| Compound | System | Functional | Remark | Result |
|---|---|---|---|---|
| α-cristobalite SiO2(101) with 4.9 single silanols per nm² | etch step (*O)3Si(NH2) + HF(g) → (*O)3SiF + NH3(g) (HF replacing NH2), 1.63 nm² cell | r²SCAN+rVV10 | - | theoretical thin-slab bandgap (before the etch step, surface states included) 6.04 eV; theoretical thin-slab band gap including surface states after the reaction step and removal of any gaseous product 6.68 eV |
| Si(100)-(2×1), with one OH and one H on each dimer, and every OH on the same side of the row | reaction O-H* + SiH2Cl2 → O-SiH2Cl* + HCl (first ligand exchange), 1.18 nm² cell | HSE06-D3(BJ)//r²SCAN+rVV10 | its k-points omit Γ, so the gap may be too wide | theoretical electronic gap of the thin slab model with its surface states prior to the reaction step 1.99 eV; pre-reaction HOMO level of the slab relative to E_vac -5.25 eV; lowest unoccupied eigenvalue of the slab prior to the step (E_vac = 0) -3.26 eV; theoretical band gap of the thin slab at the transition state (surface states included) 2.00 eV; theoretical thin-slab band gap including surface states after the reaction and removal of any gaseous product 1.99 eV; vacuum-referenced highest occupied level of the reacted slab once any volatile product has desorbed -5.30 eV |
| β-Si3N4(0001) slab capped with 6.0 NH2/nm² and 6.0 NH/nm² | etch step (*N)HfF3 + HF(g) → *NH + HfF4(g) (HF breaking the last Hf-N back bond; once the site has reacted with 2 HF; Hf in place of the reacting Si atom; the site also has a dative bond to *NH2), 1.50 nm² surface cell | HSE06-D3(BJ)//r²SCAN+rVV10 | - | theoretical thin-slab bandgap (before the etch step, surface states included) 4.67 eV; E_HOMO (slab, before reaction, vs. vacuum) -5.73 eV; vacuum-referenced lowest unoccupied eigenvalue of the slab prior to the step -1.06 eV; theoretical thin-slab band gap including surface states after the reaction step and removal of any gaseous product 4.18 eV; vacuum-referenced energy of the slab's highest occupied state after reaction and desorption of any volatile product -4.90 eV; E_LUMO − E_vac of the slab (after the step, any gaseous product desorbed) -0.71 eV |